Calculated properties

Task: estimate the HSE06 result for neutral Ti on the Hf site (Ti_{Hf}) (4-fold site) in Hf₂Ti₆C₅ in Cm, no. 8 (26-atom supercell, referenced to the pure elements) (remark: doubtful: it includes the strain energy of another functional's geometry).
Answer: defect formation energy -0.1 eV

Task: estimate the WC result for the Ti₂MnIn (110) surface in P4/mmm, no. 123 (8.5 Å thick layer).
Answer: electronic DOS in a window of about ±0.2 eV centered on the Fermi energy 0.796 states/eV per atom

Q: What does PBEsol give for Ti-site Mo (Mo_{Ti}) (6-fold site) in Ti₃AlN₂ in P6₃/mmc, no. 194 (1 of 24 replaced)?
A: The energy of substitution is 2.9 eV.

Task: estimate the mTASK result for LaAuS2 in C2/m.
Answer: average electron effective mass 0.41 m_0

Task: estimate the LDA result for an isolated sheet of bismuth tellurochloride (BiTeCl) in P6₃mc, no. 186 (1L nanosheet).
Answer: average electron effective mass 0.14 m_0

Task: estimate the HSE06 result for the NaCaP (110) surface in F4̄3m, no. 216 (4.7 Å thick layer).
Answer: calculated direct band gap 2.032 eV

Task: estimate the SG4 result for RbLiWO₄ in I4̄, no. 82.
Answer: calculated bandgap 5.0 eV

Task: estimate the r2SCANh result for Co2Se2BrCl in P-1 (remark: doubtful: it includes the strain energy of another functional's geometry).
Answer: mixing enthalpy with respect to C2/m CoSeBr and C2/m CoSeCl 0.737 meV/atom

Task: estimate the r2SCAN result for the MnP-type nickel monosilicide (001) surface in Pnma, no. 62 (13.8 Å thick layer).
Answer: surface energy 2.1 J m-2

Q: What does LDA give for V₂CuNi₅ in Cmmm, no. 65 (remark: doubtful: it includes the strain energy of another functional's geometry)?
A: The E_form is -0.2 eV atom⁻¹.

Task: estimate the HSE06 result for Ti substituting for Mo in TaWMo2N4 in P-3m1 (1 in 8).
Answer: energy of substitution -3.7 eV

Q: What does r2SCAN give for Zr2IrPtSi2 in Pmn21?
A: The lattice parameter along the a axis is 3.920 Å, the lattice constant b is 6.613 Å, the unit-cell edge length c is 7.484 Å, the density ρ is 10.71 g/cm3, the mean nearest-neighbour (NN) spacing is 2.557 Å and the closest atom–atom distance is 2.450 Å.

Task: estimate the PBEsol result for a thin (110)-oriented layer of HfZrCSi (~12 Å thick, indexed on the ordered crystal's axes, outermost Si replaced by Al).
Answer: E_vac − EF 4.6 eV

Task: estimate the LDA result for the Sc₂RuBi (110) surface in P4/mmm, no. 123 (9.2 Å thick layer) (remark: doubtful).
Answer: electronic DOS in a window of about ±0.2 eV centered on the Fermi energy 0.817 states/eV per atom

Task: estimate the r2SCAN result for ordered CaAu₅Al₀.₅Ga₀.₅ in P4̄m2, no. 115.
Answer: electronic DOS in a window of about ±0.4 eV centered on the Fermi energy 0.321 states/eV per atom and mixing enthalpy with respect to I4̄m2 CaAu₅Ga and I4̄m2 CaAu₅Al -0.865 meV/atom

Task: estimate the rev-vdW-DF2 result for neutral Nb on the Pt site (Nb_{Pt}) in NbMo₄Pt₂Cu in P4̄m2, no. 115 (32-atom supercell, referenced to the pure elements) (remark: doubtful: it includes the strain energy of another functional's geometry).
Answer: defect formation energy 1.1 eV